According to r²SCAN, a neutral vacancy in bcc Cr (under chromium-rich conditions) has a formation energy before relaxation of 2.94 eV and a ΔM_net of 3.9 Bohr magnetons.
According to r2SCAN+rVV10 with HSE06 band edges, P incorporated on the S sublattice in RhSF (P3m1, No. 156) (defect formation energy minimized over growth conditions) has a charge-state +1 formation energy (E_F at the VB maximum) of 3.95 eV, a charge-state 0 formation energy (E_F at the VB maximum) of 4.32 eV and a charge-state -1 formation energy (E_F at the VB maximum) of 5.39 eV.